Calculated properties

crystal  symmetry  case  method  remark  result
HfO2 in the tetragonal P42/nmc structure with Ni replacing 6.25% of the cations, charge-balanced by vacancies on 3.12% of the O sites  -  zero stress, one Hf30Ni2O62 special quasirandom structure (SQS)  r2SCAN  the same calculation in r2SCAN+rVV10 missed its lab check; the tetragonal cell is distorted, and is tetragonal only on average; functionals disagree widely  mean static permittivity (at fixed strain) 46.3; lowest principal static permittivity (at fixed strain) 18.9; middle principal static permittivity (at fixed strain) 31.6; highest principal static permittivity (at fixed strain) 88.5
V_O in a-Ga-Zn-O (Ga:Zn = 1:1)  -  sample #8, 162 atoms  HSE06 + transition-state theory with r2SCAN prefactors  a learned potential made the glass; not checked against measurements  log10 of the defect's diffusivity in cm²/s (at 100 °C, Fermi level at the conduction band minimum, with trapping at charge 0) -30.3; log10 of the defect's diffusivity in cm²/s (at 200 °C, Fermi level at the conduction band minimum, with trapping at charge 0) -23.8; log10 of the defect's diffusivity in cm²/s (at 300 °C, Fermi level at the conduction band minimum, with trapping at charge 0) -19.6; log10 of the defect's diffusivity in cm²/s (at 400 °C, Fermi level at the conduction band minimum, with trapping at charge 0) -16.7
cubic copper  Fm-3m, no. 225  cleavage fracture on a (111) plane decorated with Ir_Cu substitutional defects, Ir coverage 4.52 atoms nm⁻² or 1 per 4 primitive 1×1 cells of the plane, no net cell charge, cut through a 2.06 Å interlayer gap, Ir embedded in the bulk before separation  r2SCAN  -  Bader charge of Ir -0.68 e; shortest Ir-Cu distance 2.527 Å; expansion normal to the sheet 0.08 Å
underdense amorphous InGaZnO4 of density 4.75 g/cm³  -  In atom (neighbours O at 2.04, 2.16, 2.16 and 2.24 Å; H at 1.82 Å; nearest metal In at 3.04 Å; 1.66 Å from the defect) at an O vacancy holding one H (charge +1; as H on metal; the missing O was bonded to 2 In and 1 Zn; nearest metals In at 1.7 Å, In at 2.4 Å, Ga at 3.1 Å, Zn at 3.3 Å and In at 3.6 Å)  HSE06 ΔSCF on r2SCAN geometries  not checked against measurements; a learned potential made the glass; without the cell's charged background, about 0.2 eV higher per unit of positive charge  core-level In 3d binding-energy shift (relative to its element's mean in the defect-free film) 0.14 eV
indium(III) phosphide  -  native P interstitial, charge-state-specific ground-state geometry  HSE06  -  relaxation volume (charge -1, Fermi level at the valence band top) 23.0 Å³; relaxation volume (charge -1, Fermi level at the conduction band bottom) 8.8 Å³; slope of the formation energy with tensile biaxial strain in the (001) plane (charge -1, Fermi level at the valence band top, minimum over orientations) -161 meV/%; slope of the formation energy with tensile biaxial strain in the (001) plane (charge -1, Fermi level at the valence band top, maximum over orientations) -22 meV/%; slope of the formation energy with tensile strain under uniaxial stress along [110] (charge -1, Fermi level at the valence band top, minimum over orientations) -80 meV/%; slope of the formation energy with tensile strain under uniaxial stress along [110] (charge -1, Fermi level at the valence band top, maximum over orientations) -11 meV/%
the gas-phase ion-pair formation e⁻ + ZrCpMe → ZrMe⁺ + Cp⁻ + e⁻  -  -  ωB97M-V//ωB97X-D3(BJ)  not checked against measurements  thermochemical threshold energy at 0 K 8.91 eV
elemental silicon  -  Ag at a substitutional site paired with H at an interstitial site, spin magnetic moments of 2 and 1 μB in charge states 0 and -1, respectively  HSE06  the spin is unsure  mass-weighted displacement ΔQ between the charge states (0/-1) 3.04 amu^½ Å; largest displacement of an atom between the charge states (0/-1) 0.36 Å
a free-standing (110) film of 4 cation layers cut from tetragonal (P42/nmc) HfO2  -  indexed on a 3.6 × 3.6 × 5.2 Å cell, bare, held to its symmetry  one-shot HSE06 on r2SCAN+rVV10 orbitals and geometries  not checked against measurements; keeps its phase only while its symmetry is held; the k-mesh can miss a band edge  ionisation energy (mean of both faces) 8.20 eV; electron affinity (mean of both faces) 3.28 eV; computed band gap (counting any surface states) 4.9 eV